Q: What does rVV10 give for Ga2SeS in P1 (remark: doubtful: it relaxed to a cell whose proportions differ from the given one's by over 8%)?
A: The ω_max(Γ) of the simulation cell is 316.9 cm^-1 and the E_mix (ref. GaS and GaSe, both R3̄m) is 4.010 meV/atom.